Computed values

crystal  symmetry  system  theory  remark  result
ZnSnSbBi  R3m  -  PBEsol  without LO-TO splitting  highest-frequency Γ mode without LO–TO splitting 182 cm^-1
AlB₂P₂As  I4̄m2  biaxially strained by -1.5% in the (100) plane  PET-OMat-S (machine-learned potential)  -  mean κ_lat (T = 300 K) 124.4 W/(m·K); lattice thermal conductivity κ_⊥ (normal to c) at room temperature 148.2 W/(m·K); isotopically pure lattice thermal conductivity κ_pure at room temperature, averaged over x, y and z 126.9 W/(m·K)
RaPdCl₆  R3̄m  -  optB86b-vdW  -  volume per atom 26 Å³/atom
Zr₃Co₄Ge₄  Immm  biaxially strained by -1.6% in the (001) plane  HSE06  -  calculated bandgap 0.0 eV